Simulation summary

- an extra Rh atom in amorphous Ge2As3Se5, charge +1, mean over cells: r²SCAN (remark: a learned potential made the glass) Bader charge of Rh at the highest-energy point of the migration path 0.01 e, total magnetic moment at the transition state of migration 0.0 μ_B, nearest-neighbor distance of Rh at the transition state of migration 2.36 Å, glass strain energy at the top of the migration barrier 1.63 eV
- O dangling bond (backed by one Si) with added H near the interface of SiO2 on Si(110) (model 2), 3.6 Å into the amorphous SiO2 from interface 2: r²SCAN (remark: one site in one model; a lower structure may be missing; the same calculation in HSE06 missed its lab check) dissociation energy to release a free H atom with the Fermi level at the VBM of Si (positive if bound) 4.81 eV, BE relative to gas-phase atomic H (EF = (EC + EV)/2 of Si, positive = favorable binding) 4.43 eV, hydrogen binding energy referenced to the free atom for a Fermi level at the silicon conduction band edge (positive when bound) 4.05 eV
- reaction Ir(cod)(Cp)* → Ir(cyclo[CCHCHCHCH])(cod)* + H* on Ir(211) precovered with 1.6 (Cp) per nm², 1.82 nm² cell, cod: 1,5-cyclooctadiene: rev-vdW-DF2 (remark: this method missed its lab check on clean surfaces' barriers; the barrier may be far too high, as the path may not begin at the reactant's lowest pose; the clean surface was searched harder than the layer; the clean surface's value is doubtful; it binds differently on the clean surface) change in apparent activation energy relative to the clean surface, both measured from the gas phase 0.61 eV
- Ga dangling bond backed by two As atoms and one O atom near the Al2O3 interface with the cation-terminated (001) face of In0.5Ga0.5As, 0.5 Å into the In0.5Ga0.5As from interface 1, the upper cation-terminated (001) face of In0.5Ga0.5As against Al2O3, total charge 0, reaction: among the atoms of Ga• + HCl, a step that breaks As-In, In-O, O-Al and Cl-H and forms In-O, In-Cl, Ga-H and Al-O: HSE06 + transition-state theory with a kT/h prefactor (remark: one path at one site in one model; a more direct path may be much lower; not checked against measurements) zero-point-corrected log10 of the reverse reaction rate in s⁻¹ at 125 °C 4.8, zero-point-corrected log10 of the reverse reaction rate in s⁻¹ at 400 °C 8.3